{"compound": "Ni4Pt2PdCoGe2Si2", "space_group": "I4mm, no. 107", "method": "HSEsol", "volume [Å³ per atom]": 12.2}
{"compound": "CsBeP (cesium beryllium phosphide)", "space_group": "P4/nmm, no. 129", "method": "PBEsol", "elastic Debye temperature [K]": 189.2}
{"compound": "CsCl-type MgAu", "method": "r²SCAN", "formation energy [eV per atom]": -0.61}
{"compound": "chalcopyrite ZnSiP2", "space_group": "I-42d", "system": "-0.8% uniaxial strain along [100]", "method": "HSE06", "computed band gap [eV]": 2.06, "experiment": "unstrained ZnSiP2 (chalcopyrite, I-42d): band gap 2.1 eV"}
{"compound": "PbK2GeBr6", "space_group": "R3, no. 146", "method": "PBEsol", "volume [Å³ per atom]": 34.4}
{"compound": "Na2LiInBr2Cl4", "space_group": "P1", "system": "+0.8% uniaxial strain along [100]", "method": "r²SCAN", "lowest optical phonon at the zone centre (negative if imaginary) [cm⁻¹]": 50.74, "mean electronic relative permittivity": 2.724, "long-wavelength refractive index (mean over directions)": 1.650}
{"compound": "Ti2NP", "space_group": "P6_3/mmc, no. 194", "method": "MS2", "computed band gap [eV]": 0.00}
{"compound": "GaAl2Sb3", "space_group": "C2221", "method": "PET-OMat-S (machine-learned potential)", "volume [Å³ per atom]": 30.2}
{"compound": "Hf-Pd-Cu compound Hf2PdCu2", "space_group": "I4/mmm, no. 139", "method": "r²SCAN", "remark": "without LO-TO splitting", "highest zone-center phonon frequency [cm⁻¹]": 180}
{"compound": "Na2ZrF6", "space_group": "P-31m", "method": "AM05", "computed band gap [eV]": 7.07}
{"compound": "GaAl3P2N2", "space_group": "I4/mmm, no. 139", "method": "PBEsol", "formation energy [eV per atom]": -0.14}
{"compound": "CaInAsO", "space_group": "P63mc", "method": "r²SCAN+D3(BJ)-ATM", "lowest optical phonon at the zone centre (negative if imaginary) [cm⁻¹]": 51.30, "mean electronic relative permittivity": 7.018, "long-wavelength refractive index (mean over directions)": 2.649}